Simulation summary

## gas-phase dissociative electron attachment e⁻ + SiH3Me → SiH3⁻ + CH3
ωB97M-V//ωB97X-D3(BJ) results
remark: not checked against measurements
thermochemical threshold energy at 0 K: 2.37 eV